With PBEsol+D3(BJ), we obtain for Be3CdSe2Te2 [Fmm2] a mean electronic dielectric constant ε∞ of 7.361 and a directionally averaged long-wavelength refractive index of 2.713. With PBEsol, we obtain for Na2LiAu3C6 [R32] a mean electronic dielectric constant ε∞ of 4.712 and a directionally averaged long-wavelength refractive index of 2.171. With LDA, we obtain for CaGaAsO [P6_3mc] (using the CaAlAsO cell parameters) a mean electronic dielectric constant ε∞ of 8.642, a directionally averaged long-wavelength refractive index of 2.940 and a signed birefringence (nε − nω) of -0.835. With PBEsol, we obtain for NaPt2S3 [R-3m] (remark: doubtful) a mean electronic dielectric constant ε∞ of 9.777 and a directionally averaged long-wavelength refractive index of 3.127. Calculations on Al5As3Se3 [Pmm2] with PBEsol (remark: doubtful) yield a mean electronic dielectric constant ε∞ of 7.730 and a directionally averaged long-wavelength refractive index of 2.780. Calculations on CuInGeS4 [I-4] with PBEsol (remark: doubtful) yield a mean electronic dielectric constant ε∞ of 7.889 and a directionally averaged long-wavelength refractive index of 2.809. With PBEsol, we obtain for Mg2Cd2ZnTe5 [Imm2] (remark: doubtful) a mean electronic dielectric constant ε∞ of 7.383, a κl,avg (300 K) of 4.039 W m⁻¹ K⁻¹, an average lattice thermal conductivity of the isotopically pure crystal at 300 K of 4.111 W m⁻¹ K⁻¹ and a directionally averaged long-wavelength refractive index of 2.717. With PBEsol, we obtain for LaNbS4 [I4_1/a] (remark: doubtful) a mean electronic dielectric constant ε∞ of 9.326 and a directionally averaged long-wavelength refractive index of 3.054. Calculations on K2HgBr4 [C2/m] with r2SCAN yield a mean electronic dielectric constant ε∞ of 3.311 and a directionally averaged long-wavelength refractive index of 1.819. With PBEsol, we obtain for Ba2Ca4P2SbAs [I4mm] a mean electronic dielectric constant ε∞ of 6.856, a directionally averaged long-wavelength refractive index of 2.618 and a signed birefringence (nε − nω) of -0.064. Calculations on BaSrCaAs2 [Cmc2_1] with PBEsol (remark: doubtful) yield a mean electronic dielectric constant ε∞ of 8.359, a κl,avg (300 K) of 1.104 W m⁻¹ K⁻¹, an average lattice thermal conductivity of the isotopically pure crystal at 300 K of 1.109 W m⁻¹ K⁻¹ and a directionally averaged long-wavelength refractive index of 2.891. With r2SCAN+D3(BJ), we obtain for Mg2LaNbO6 [R3] a mean electronic dielectric constant ε∞ of 4.189, a directionally averaged long-wavelength refractive index of 2.047 and a signed birefringence (nε − nω) of -0.094. Calculations on Be2SnSiP4 [I-4] (biaxially strained by +2% in the (001) plane) with PBEsol (remark: doubtful) yield a mean electronic dielectric constant ε∞ of 10.71 and a directionally averaged long-wavelength refractive index of 3.272. With r2SCAN, we obtain for K2PtS2 [Cmc2_1] a mean electronic dielectric constant ε∞ of 4.847 and a directionally averaged long-wavelength refractive index of 2.202. With AK13, we obtain for AgSbF6 [R-3] (at 3 GPa) a mean electronic dielectric constant ε∞ of 2.260 and a directionally averaged long-wavelength refractive index of 1.503. Calculations on K3InP2 [Ibam] with PBEsol (remark: doubtful) yield a mean electronic dielectric constant ε∞ of 6.718 and a directionally averaged long-wavelength refractive index of 2.592.